{"compound": "initially bare Si0.5Ge0.5(100), with buckled dimers (p(2×2)), after adsorbing 1.6 H per nm²", "system": "1.23 nm² cell", "method": "rev-vdW-DF2//r²SCAN+rVV10", "remark": "one random arrangement of the alloy; r2SCAN+rVV10 missed its lab check on level shifts", "vacuum level offset between the modified and unmodified surfaces (modified minus unmodified), referenced to the bulk-like region of the slab [eV]": -0.04}
{"compound": "Ruddlesden-Popper-type Sr₄Zr₃O₁₀", "system": "monodomain P21/c phase under (001) epitaxial strain of 0%, referred to ideal Ruddlesden-Popper axes a ≤ b, fixed-strain response at 0 K", "method": "r²SCAN+rVV10 with PBEsol's Born charges and ε∞", "remark": "not checked against measurements; the Ruddlesden-Popper cell can't hold tilts that may lower it", "lowest principal static dielectric constant": 21.0, "intermediate principal static dielectric constant": 28.8, "static relative permittivity εr (maximum principal value)": 36.4}
{"compound": "bcc W Σ5 (210)[001] symmetrical tilt grain boundary with Cl impurity", "system": "Γ = 1/0.90 atoms/nm²", "method": "RPBE", "remark": "only its sign in r2SCAN was checked against measurements; the fracture surfaces are metastable", "change in Griffith work of interfacial separation per solute atom (Rice-Wang, negative if embrittling), solute at the energetically preferred site on either fracture surface [eV]": -4.68}
{"compound": "amorphous GaF3", "system": "ligand transfer F* + TiCl4 → Cl* + TiFCl3, which hands Cl to a top Ga atom (originally bonded to 5 F), 1.39 nm² cell", "method": "ωB97M-V//r²SCAN+rVV10", "remark": "r2SCAN+rVV10 missed its lab check on barriers; a higher saddle may lie on the way; a ligand has nearly transferred in the adsorbed state; a lower path may exist; a more strongly bound state lies off this path; one site of one small amorphous model; the barrier may be largely the molecule's release from another site; the saddle may be that of another motion", "overall activation barrier including product desorption (maximum energy increase from any state to a subsequent one) [eV]": 0.75}
{"compound": "amorphous InGaO_x (In/Ga = 1/5)", "system": "O atom (bonded to 3 Ga at 1.83 to 1.95 Å) (the highest in coupling of 3 such), quenched structure 7, no defects", "method": "HSE06 on r²SCAN geometries", "remark": "such values missed their lab check; a learned potential made the glass; the sign means little, as η is near 1", "¹⁷O NMR quadrupolar coupling parameter C_Q [MHz]": 5.89}
{"compound": "association complex formed by ZrH₃Cl and BH₃ in the gas phase before they exchange ligands to yield ZrH₄ and BH₂Cl", "system": "multiplicity = 1", "method": "PBE0-D3(BJ)//ωB97X-D3(BJ)", "remark": "not checked against measurements", "enthalpy at 298 K with respect to the infinitely separated reactants [kJ mol⁻¹]": -262.0}
{"compound": "reaction Ru(Me-amd)2(CO)2* → Ru(CH3NC(CH3)NCH2)(Me-amd)(CO)2* + H* on Al-terminated RuAl(100) precovered with 13.6 H per nm²", "system": "1.61 nm² cell, Me-amd: N,N'-dimethylacetamidinate", "method": "harmonic transition-state theory on RPBE//rev-vdW-DF2", "remark": "may be too fast, as any rise to the separated fragments isn't counted", "log10(k1/s⁻¹), forward step, T = 200 °C": -2.1, "log10(k1/s⁻¹), forward step, T = 300 °C": 0.2, "log10(k1/s⁻¹), forward step, T = 400 °C": 1.9, "log10 of the reactive sticking probability at 300 °C, assuming no blocking by the layer": -15.1}
{"compound": "V_O + H near the interface of amorphous SiO₂ on beta-Ga₂O₃(2̄01)", "system": "distance into β-Ga₂O₃ from interface 1: 1.0 Å", "method": "DFT-HSE06", "remark": "one site in one model", "M_tot (spin) for charge state +1 [Bohr magnetons]": 0.00, "shortest bond length of the H atom, to Si, charge state +1 [Å]": 1.494, "IAO partial charge on H (charge state +1) [e]": -0.23}
{"compound": "the gas-phase dissociative electron attachment e⁻ + Si2Br6 → SiBr3SiBr2 + Br⁻", "system": "parent molecule: hexabromodisilane", "method": "CCSD(T)//ωB97X-D3(BJ)", "remark": "not checked against measurements", "minimum energy thermochemically required for the reaction at 0 K [eV]": 0.51}
{"compound": "monoclinic HfO₂ (1̄11) surface after fluorination (18.3 × 10¹⁴ F atoms/cm²)", "system": "F atom (bonded to C; F-C 1.31 Å; one of 4 alike) of intact adsorbed hexafluorobutadiene, surface coverage 0.76 nm⁻²", "method": "r²SCAN+rVV10", "remark": "the surface is metastable, as it has a lower form", "height h above the top non-H atom of the adsorbate-free slab [Å]": 1.5}
{"compound": "SiH(NMe2)3 adsorbed on fluorinated β-Ga2O3(010), with 2.9 terminal F and 8.7 bridging F per nm²", "system": "non-dissociative adsorption, θ = 0.73 nm⁻²", "method": "r²SCAN+rVV10", "remark": "the surface is metastable, as it has a lower form", "surface deformation energy [eV]": 1.91, "molecular deformation energy on adsorption [eV]": 2.41, "adsorbate-slab interaction energy, excluding deformation energies [eV]": -7.28, "non-local van der Waals contribution to the adsorption energy [eV]": -0.82}
{"compound": "bare diamond(001)-2×1", "system": "neutral P atom on C's site, surface cell area 1.01 nm²", "method": "r²SCAN+rVV10", "remark": "a carrier lies partly on the slab's underside; the reference's carrier lies at the surface, so it depends on that one's depth", "Bader charge of the P atom (in the third atomic layer (between the dimer rows)) [e]": 3.05, "Bader charge of the P atom (in the fourth atomic layer (between the dimer rows)) [e]": 3.05, "Bader charge of P in the fifth subsurface layer [e]": 3.22}